| Crystal | Symmetry | Case | Functional | Remark | Result |
|---|---|---|---|---|---|
| Ta₃W₃Ru₂ | Immm | - | MACE-MPA-0 (machine-learned potential) | - | lowest optical phonon at the zone centre (negative if imaginary) 55.82 cm⁻¹ |
| Ba2WO5 | Pnma | +2.25% shear strain between [001] and [100] | PBEsol | - | electron effective mass 1.17 electron masses |
| Mn₅Ni | Amm2 | - | SevenNet-0 (machine-learned potential) | without LO-TO splitting | highest zone-center phonon 273 cm⁻¹ |
| BeZn₃Se₄ | I-42m | - | PBEsol | - | computed band gap 1.83 eV |
| K2SrPbGe2O7 | P3 | - | MN12-SX | - | computed band gap 4.53 eV |
| K₂NaFeBr₆ | Fm-3m | - | HSE06 | not the ground state | largest spin moment on one atom 4.033 μB |
| Hf₃Se₄Te₂ | C2/m | at 0.5 GPa | vdW-DF-cx | - | density of states within about 0.2 eV of the Fermi level 0.098 states/eV per atom |
| CrPt₂ | Cm | lattice parameters set to CrIr₂ values | r2SCAN | doubtful | density of states within about 0.2 eV of the Fermi level 0.921 states/eV per atom; spin polarisation near the Fermi level 1.70 %; largest spin moment on one atom 2.979 μB |